Simulation summary

[DFT (PBEsol)] NPtZr₃ [Cmcm, no. 63] (remark: without LO-TO splitting): highest zone-center phonon frequency = 494 cm-1
[SevenNet-l3i5 (machine-learned potential)] S₄VZr [Pc, no. 7] (remark: doubtful: it relaxed to a cell whose proportions differ from the given one's by over 8%; without LO-TO splitting): highest zone-center phonon frequency = 355 cm-1